With r2SCAN, we obtain for CrRuO4 in P21/c, monoclinic a maximum local magnetic moment of 2.06 Bohr magnetons, a magnetisation μ0M of 0.00 T and a magnitude of the spin polarization at the Fermi level of 95 %.
Calculations on HgNiSe2 in P-3m1, trigonal with r²SCAN+rVV10 yield a formation energy from the elements of -0.18 eV/atom.
Calculations on InTiF4 in Pnma, orthorhombic with r²SCAN+U yield a calculated energy gap of 1.88 eV.
With r²SCAN+rVV10, we obtain for YScTe3 in Pnma, orthorhombic a cell volume per atom of 29.8 Å³ per atom.
With r2SCAN, we obtain for CaAg2WS4 in P3, trigonal a cell volume per atom of 21.5 Å³ per atom.
With r²SCAN+rVV10, we obtain for Al2SeF4 in Cmcm a net magnetic moment μ of 0.00 Bohr magnetons per atom.
Calculations on Ti5Cu8Zn3 in Pm-3m, cubic with r2SCAN yield a crystal density of 7.27 g/cm³, a ΔE vs. competing phases of 54 meV atom⁻¹, a cohesive energy (E_coh) of 3.81 eV/atom and an electronic density of states at the Fermi level N(EF) of 0.62 per eV per atom.
Calculations on NiFeHfO5 in Pc with r²SCAN+U yield a formation energy from the elements of -2.23 eV/atom.
Calculations on a (001)-oriented Hf2V2C3 surface in C2/m, monoclinic with r2SCAN yield a surface energy of 2.45 J/m².
With r2SCAN, we obtain for BaBiCuF7 in P1, triclinic a formation energy from the elements of -2.86 eV/atom.
Calculations on Hf2NbFe in P4/nmm, tetragonal with r2SCAN yield a formation energy from the elements of -0.03 eV/atom.
With r2SCAN, we obtain for Ti2Mn3Co in R-3m, rhombohedral a maximum local magnetic moment of 3.03 Bohr magnetons, a magnetisation μ0M of 1.01 T and a magnitude of the spin polarization at the Fermi level of 30 %.